First-principles data

| formula | space group | system | theory | remark | ΔE$_f$ [eV atom⁻¹] | experimental value |
|---|---|---|---|---|---|---|
| PdHgIn$_4$ | P4/mmm, no. 123 | - | DFT (LDA) | - | -0.32 | - |
| Zn$_4$S$_2$SeTe | P3m1, no. 156 | - | MACE-MPA-0 (machine-learned potential) | - | -0.66 | - |
| RuNi2Pt2Pd | I-4m2 | - | PET-OMat-S (machine-learned potential) | - | -0.01 | - |
| Co2AgAl4 | R-3m | spins ferromagnetic | DFT-r2SCAN | doubtful: it includes the strain energy of another functional's geometry | -0.14 | - |
| ordered Sn$_{0.5}$Si$_{0.5}$P | I$\bar{4}$2d, no. 122 | - | DFT-PBEsol | - | 0.01 | - |
| V2PdCu | P4/mmm | - | DFT (LDA) | - | -0.07 | - |
| W$_2$TiS$_6$ | P$\bar{6}$m2, no. 187 | - | DFT-r2SCAN | doubtful: it includes the strain energy of another functional's geometry | -1.05 | - |
| TiAgB | P$\bar{3}$m1, no. 164 | - | DFT-PBEsol | - | -0.54 | - |
| Sc$_5$AlGaN$_7$ | R3m, no. 160 | - | DFT-PBEsol | - | -1.68 | - |
| CsRb2Ag3As2 | R-3m | - | DFT-PBEsol | - | -0.34 | - |
| Ti$_2$NbMoCo$_4$Al$_4$ | Cm, no. 8 | - | DFT-PBEsol | - | -0.34 | - |
| wurtzite HgSe | - | - | RPA@r2SCAN | - | -0.20 | HgSe (F-43m): formation enthalpy -43.3 kJ/mol |
| SrPdFeP$_2$ | F222, no. 22 | - | DFT-r2SCAN | doubtful: it includes the strain energy of another functional's geometry | -0.79 | - |
| ZrSnSe4 | Imm2 | - | MS0 | doubtful: it includes the strain energy of another functional's geometry | -0.85 | - |
| Ti$_4$N$_5$ | C2/m, no. 12 | - | DFT-r2SCAN | - | -1.75 | - |
| Zr2NiSi3 | Fmmm | - | DFT-r2SCAN | - | -0.81 | - |
| Nb$_3$Pd | Pm$\bar{3}$n, no. 223 | - | DFT-PBEsol | - | -0.17 | - |
| C$_2$H$_6$Zn | P2$_1$/c, no. 14 | - | optB88-vdW | - | -0.08 | - |
| ScNaSnS$_4$ | Imma, no. 74 | - | r2SCAN+D3(BJ)-ATM | - | -1.37 | - |
| Hf$_2$VNi$_3$ | R$\bar{3}$m, no. 166 | - | r2SCAN+rVV10 | doubtful: it includes the strain energy of another functional's geometry | -0.34 | - |
| Ba$_3$Zn$_2$Pb$_2$Si$_2$ | Cm, no. 8 | - | DFT-PBEsol | - | -0.39 | - |
| In3Al2As3Sb2 | Imm2 | - | PET-OMat-S (machine-learned potential) | - | -0.21 | - |
| Pb$_3$Zn$_5$S$_6$Te$_2$ | P3m1, no. 156 | - | DFT-r2SCAN | - | -0.62 | - |
| Cs$_2$GeCl$_3$Br | I4mm, no. 107 | - | DFT-HSE06 | doubtful: it includes the strain energy of another functional's geometry | -1.54 | - |